Simulation summary

[ωB97X-D3(BJ)] gaseous PtO, name: platinum monoxide: d(Pt–O) = 1.723 angstrom
[transition-state theory on rev-vdW-DF2//r2SCAN+rVV10] bare Mo(110), reaction Mo(NtBu)2(NMe2)2 → Mo(NtBu)2(NMe2)* + NMe2* (Mo(NtBu)2(NMe2)2 = bis(tert-butylimido)bis(dimethylamido)molybdenum) at a full inhibitor layer of ethanol (bound by EtOH → C2H5O* + ½ H2; 5.9 per nm²), less one molecule per cell,, 1.54 nm² cell, gas at 10 Pa (remark: not checked against measurements; a lower path may exist; a product has no bond to the surface, and might desorb; from a constrained structure, not a true saddle; the inhibitors move aside, over an unknown barrier; the product can fall back, so it assumes a further step that takes 1 s; the reference layer relaxed to a lower form; with estimated vibrations): log10 of the site-normalised net rate (s⁻¹) at 150 °C, parallel reactions not considered = -28.9, log10 of the site-normalised net rate (s⁻¹) at 250 °C, parallel reactions not considered = -24.8, log10 of the site-normalised net rate (s⁻¹) at 350 °C, parallel reactions not considered = -22.2
[r2SCAN+rVV10] α-cristobalite SiO2(101) with 4.9 single silanols per nm², reaction O-H* + SiMe3(NMe2) → O-SiMe2(NMe2)* + CH4 (first ligand exchange), 1.63 nm² cell: Bader charge on the reacting O atom in the transition state = -1.57 e, Bader charge on the reacting H atom in the transition state = 0.20 e, Bader charge on the reacting Si atom in the transition state = 2.93 e, Bader charge on the reacting C atom in the transition state = -0.38 e
[r2SCAN+rVV10] H/Si0.5Ge0.5(100)-(2×1) at a coverage of one H on each dimer atom, etch step (*Ge)(*GeH)(*Si)SiF + HF(g) + H2O(g) → (*Ge)(*GeH)SiF2 + *SiH + H2O(g) (HF breaking the Si-Si back bond, with H2O as the proton's relay), at the Si that starts bonded to F at 1.61, Si at 2.36, Ge at 2.40 and Ge at 2.46 Å, whose 2.36 Å bond breaks, 1.22 nm² cell (remark: its k-points omit Γ, so the gap may be too wide; one random arrangement of the alloy): highest occupied level of the slab relative to the vacuum level before reaction = -5.23 eV, slab LUMO energy vs. vacuum before the reaction step = -3.60 eV, top of the slab's occupied states relative to vacuum at the end of the step, with any evolved gas removed = -5.37 eV, slab LUMO energy vs. vacuum after reaction, with any gas-phase product removed = -3.61 eV
[HSE06 on r2SCAN geometries] amorphous phase of In-Ga-Zn-O with 2:3:1 cation stoichiometry, O atom (bonded to 1 In and 2 Ga; 3.88 Å from the defect) at interstitial H (charge -1; as H on metal; nearest metals In at 1.8 Å, In at 2.1 Å, Ga at 2.9 Å, In at 3.0 Å and Ga at 3.4 Å) (remark: such values missed their lab check; a learned potential made the glass; usually not the lowest form at this charge): C_Q(¹⁷O) = 6.11 MHz
[r2SCAN+rVV10] a free-standing (011) film of 3 cation layers cut from monoclinic (P21/c) HfO2, bare (remark: not checked against measurements): mean bond length in cation plane 1 from the higher-E_vac surface = 2.060 angstrom, mean bond length in cation plane 2 from the higher-E_vac surface = 2.089 angstrom, mean bond length in cation plane 3 from the higher-E_vac surface = 2.047 angstrom
[HSE06 hybrid DFT] polar orthorhombic (Pca21) ZrO2 with La on 6.25% of the cation sites and W on 3.12% of the cation sites, stress-free, one quasi-random Zr29La2WO64 cell (remark: not checked against measurements): average high-frequency dielectric constant ε_∞ = 4.66
[LAK on r2SCAN geometries] amorphous phase of In-Ga-Zn-O with 5:1:6 cation stoichiometry, O atom (bonded to 2 In and 1 Zn; 3.22 Å from the defect) at interstitial H (charge -1; as H on metal; nearest metals In at 1.8 Å, Zn at 2.2 Å, Zn at 2.5 Å, Zn at 3.2 Å and In at 3.3 Å) (remark: such values missed their lab check; a learned potential made the glass; usually not the lowest form at this charge): C_Q(¹⁷O) = 2.72 MHz